With rVV10, we obtain for N2PTl (Fd-3m) an effective mass of electrons of 0.25 m₀.